Calculated properties

compound	symmetry	functional	electron effective mass [mₑ]
SiS₂ (silicon disulfide)	C222₁	DFT (r2SCAN)	0.96